1. a Ga dangling bond (backed by three N) with added NH2 near the interface of HfO2 on GaN(0001), 0.7 Å into the GaN from interface 1, the Ga face, (0001), of GaN against HfO2: TASK (remark: one site in one model; one charge is only metastable; a lower structure may be missing; the passivant also bonds to other atoms; its depth differs with its charge; the same calculation in HSE06 missed its lab check) Et − Ev (+1/0), GaN -0.37 eV
2. an O vacancy with added 2 H near the interface of Al2O3 on GaN(0001), 4.8 Å into the amorphous Al2O3 from interface 1, the Ga face, (0001), of GaN against Al2O3: TASK (remark: one site in one model; the passivant doesn't stay bonded at the defect; a nearby site is lower; a lower state of another sort isn't counted; the same calculation in HSE06 missed its lab check) Et − Ev (+4/+2), GaN 0.29 eV
3. near-interface Ga dangling bond (N3 backbonds) + SH, Si₃N₄ on polar GaN, depth 0.6 Å in the GaN, Ga-polar (0001) face against Si₃N₄, interface 1: TASK (remark: one site in one model; a metastable level in HSE06; the glass itself may hold the carrier; a lower structure may be missing; the passivant also bonds to other atoms; a nearby site is lower; a lower state of another sort isn't counted; the defect moves or rebonds away from this site; the carrier is trapped on other atoms nearby; its depth differs with its charge; the same calculation in HSE06 missed its lab check) Et − Ev (+1/0), GaN 0.28 eV
4. N vacancy near the SiO₂/polar-GaN interfaces, 3.2 Å into the GaN from interface 2 (N-face (0001̄) GaN against SiO₂), site bonded to 4 Ga: TASK (remark: one site in one model; a metastable level in HSE06; the same calculation in HSE06 missed its lab check) Et − Ev (+1/0), GaN 2.59 eV, Et − Ev (0/-1), GaN 2.47 eV